Computed values

According to r²SCAN, Ag→Al substitution (Ag in place of Al) at the Σ3 (112)[11̄0] symmetric tilt GB in CsCl-structure NiAl (1 solute atom per 0.80 nm²) (remark: not checked against measurements) has a segregation energy from a substitutional site in bulk NiAl (negative if bound) (most stable site) of -0.40 eV.